DFT results

the gas-phase dissociative ionization e⁻ + GeH2Br → GeHBr⁺ + H + 2 e⁻; PBE0-D3(BJ)//ωB97X-D3(BJ) (remark: not checked against measurements); thermodynamic threshold energy at 0 K: 11.02 eV
reaction Pt(CH3)2(cod)* → Pt(CH3)2* + cod* on Si-terminated PtSi(011) (axes b < a < c), cod: 1,5-cyclooctadiene; harmonic transition-state theory on RPBE//rev-vdW-DF2 (remark: it probably has a faster way to split; DFT didn't follow the whole path; the saddle is mainly another motion than the bond's breaking); log10 of the rate constant of the forward reaction in s⁻¹ at 200 °C: 7.3; log10 of the rate constant of the forward reaction in s⁻¹ at 300 °C: 8.5; log10 of the rate constant of the forward reaction in s⁻¹ at 400 °C: 9.4; log10 of the probability of reaction per surface impingement from the gas at 300 °C: -8.5
shorted metal-ferroelectric-metal structure of Pca2_1 Hf₀.₅Zr₀.₅O₂(111) with Ru(0001) as top and bottom electrodes, 6 cation planes thick, ordered alloy, at +2% biaxial strain, hcp Ru strained to fit the film, abrupt single-domain model, polarization counted from cubic fluorite; LDA on r²SCAN+rVV10 geometries (remark: not checked against measurements); normal component of the electric field within the film (negative if directed against the polarisation): 1.1 MV/cm
H-terminated Si(001)-(2×1), reaction SnCl2(g) + H* → SnHCl2* (insertion in a surface bond) at a surface Si atom, 2.36 nm² cell; HSE06-D3(BJ)//r²SCAN+rVV10 (remark: not checked against measurements); transition-state energy above the adsorbed reactants: 1.51 eV; barrier height measured from the separated reactants: 0.72 eV; reverse activation energy: 1.40 eV; overall energy barrier (largest rise from any state to a subsequent one): 1.51 eV
epsilon-titanium hydride; rev-vdW-DF2 (remark: not checked against measurements); enthalpy of formation at 298 K from solid Ti and H₂ gas at 1 bar (harmonic approximation): -0.487 eV atom⁻¹
gaseous SiF3Br, name: bromotrifluorosilane; ωB97M-V//ωB97X-D3(BJ) (remark: not checked against measurements); EA (adiabatic): 0.38 eV; first VDE of the corresponding monoanion: 2.70 eV
stack of SiO2 on relaxed Si0.75Ge0.25(001), interface 2; HISS (remark: one small model of the interface; the alloy is an ordered stand-in; the same calculation in HSE06 missed its lab check); height of the Si₀.₇₅Ge₀.₂₅ valence band maximum above that of amorphous SiO₂: 4.54 eV; conduction band offset (CBO) of amorphous SiO₂ relative to Si₀.₇₅Ge₀.₂₅, positive if the amorphous SiO₂ CBM is higher: 2.73 eV
O on Se's site in free-standing monolayer 1T-ZrSe2; r²SCAN+rVV10 (remark: not checked against measurements); formation energy for charge state q = 0, with μ_Se from solid Se and the other species referenced to O₂ gas: -2.76 eV